Simulation summary

According to r2SCAN+U, V3SeF7 [C2/c, #15] has an E_f of -2.76 eV/atom.

According to r2SCAN+rVV10, Pt2CrO7 [P2_1/c, #14] has an E_f of -1.03 eV/atom.

According to r2SCAN+rVV10, rock-salt YAs [Fm-3m] has an E_f of -1.83 eV/atom. Measurements on YAs (Fm-3m) find a formation enthalpy of -77.4 kcal/mol, or -1.68 eV/atom (NaCl structure).

According to r²SCAN, Cr3Zn3C [Fd-3m, #227] has an E_f of 0.02 eV/atom.

According to r²SCAN, zinc-blende ZnS has an E_f of -0.98 eV/atom. Experimentally, ZnS (F-43m) has a formation enthalpy of -203 kJ/mol (β).

At the r²SCAN level, Ga2Ge7 [R-3m, #166] shows an E_f of 0.02 eV/atom.

At the r²SCAN level, VMn2GeC [Cmcm] shows an E_f of -0.23 eV/atom.

At the r²SCAN level, LiLa3Rh8 [R3m] shows an E_f of -0.57 eV/atom.

According to r2SCAN+U, KSrLaTi2ReO9 [P3m1, #156] has an E_f of -3.03 eV/atom.

According to r2SCAN+rVV10, Ga2O3 [Cmc21] has an E_f of -2.01 eV/atom. As measured, Ga2O3 (monoclinic, C2/m) has a formation enthalpy of -2.2576 eV/atom (298 K).

At the r²SCAN level, SrCuC [P-1, #2] shows an E_f of -0.09 eV/atom.

According to r²SCAN, L10 CrPt [P4/mmm] has an E_f of -0.48 eV/atom.

According to r²SCAN, GaTi2SiN5 [P2_1/m, #11] has an E_f of -1.25 eV/atom.

At the r²SCAN level, Cs2ZnSn [Cmcm, #63] shows an E_f of -0.26 eV/atom.

According to r²SCAN, LaAl4Si3 [P-3m1, #164] has an E_f of -0.20 eV/atom.

According to r²SCAN, Nb5B3 [Amm2, #38] has an E_f of -0.65 eV/atom.

According to r²SCAN, HfTa2Sn3 [Fmmm, #69] has an E_f of -0.18 eV/atom.

At the r²SCAN level, MnRuAs [Pnma, #62] shows an E_f of -0.36 eV/atom.

At the r2SCANh level, Lu2MgHfO6 [P21/c] shows an E_f of -3.62 eV/atom.

At the r2SCAN+rVV10 level, LiCdBi [F-43m, #216] shows an E_f of -0.28 eV/atom.

At the r²SCAN level, Li4AgO3 [Pmmm, #47] shows an E_f of -1.51 eV/atom.

At the r²SCAN level, NbGe5 [P-1, #2] shows an E_f of -0.06 eV/atom.

At the r2SCAN+U level, Sr2CrOsO6 [P4/nnc, #126] shows an E_f of -2.47 eV/atom.

At the r²SCAN level, LiTi2WN5 [Cm, #8] (spin polarization neglected) shows an E_f of -1.15 eV/atom.

At the r2SCAN+rVV10 level, RhZrTe4 [P2/m, #10] shows an E_f of -0.62 eV/atom.

At the r²SCAN level, Nd3Mn3Fe8B4 [P6/mmm, #191] shows an E_f of -0.13 eV/atom.

According to r2SCAN+rVV10, PdTa2O6 [Immm, #71] has an E_f of -2.49 eV/atom.

According to r2SCAN+U+rVV10, Cu3Cr2F17 [C2/m] has an E_f of -2.07 eV/atom.

According to r2SCAN+rVV10, BiPtO4 [C2/m, #12] has an E_f of -0.86 eV/atom.

At the HSE level, Li2FeP4O12 [Pnna, #52] shows an E_f of -2.29 eV/atom.

According to r2SCAN+rVV10, ScCr2As2 [Pnma] has an E_f of -0.60 eV/atom.

At the r2SCAN+rVV10 level, Ag2TaSbO6 [C2/m, #12] shows an E_f of -1.72 eV/atom.